Computed values

Rh in Fm-3m, H-O pair (interstitial H and interstitial O), 108-site supercell
functional: r2SCAN
H–O distance in the lowest-energy configuration found: 4.12 Å